[DFT-HSE06] tetragonal ordered Na0.5K1.5S [P-4m2, no. 115]: computed smallest direct gap = 3.328 eV
[DFT-PBEsol] Ga3Al2Sb5 [Imm2]: computed smallest direct gap = 0.527 eV; vs experimental value: Al0.4Ga0.6Sb (alloy, F-43m): band gap 1.16 eV (300 K, cast ingot, p-type 8.6e17 to 2.8e18 cm-3, optical)
[PBE0] orthorhombic AuLuSrSTe2 [Cmcm, no. 63]: computed smallest direct gap = 2.190 eV
[DFT-HSE06] SnGeBi2Te5 [R3m]: computed smallest direct gap = 0.449 eV
[evGW@r2SCAN] SrLa2S2F4 [I4/mmm], +1% biaxial strain in the (001) plane: computed smallest direct gap = 4.531 eV
[QSGW] orthorhombic SnZrO4 [Cmmm, no. 65], under 8 GPa: computed smallest direct gap = 5.440 eV
[HSE06+D3(BJ)] NaTaOCl4 [C2], -0.8% biaxial strain in the (100) plane: computed smallest direct gap = 4.083 eV, E_strained − E_unstrained = 1.012 meV per atom, mean in-plane stress (negative in compression) = -0.616 GPa
[DSH] tetragonal ZnBeTe2 [P-4m2, no. 115]: computed smallest direct gap = 2.981 eV
[HISS] monoclinic ordered Mg0.25Zn0.75Se0.25Te0.5S0.25 [Pm, no. 6]: computed smallest direct gap = 1.670 eV, directionally averaged hole effective mass (harmonic mean) = 0.328 m0
[r2SCAN0] MgCd2Zn2Se5 [R3m], on the lattice of MgCd2Zn2S5: computed smallest direct gap = 3.337 eV
[DFT-HSE06] tetragonal ordered Mg0.5Zn0.5SnAs2 [I-4, no. 82]: computed smallest direct gap = 0.945 eV
[HSEsol] cubic GaRhFeZr [F-43m, no. 216], under biaxial strain of +1.5% in the (001) plane (remark: doubtful): computed smallest direct gap = 0.645 eV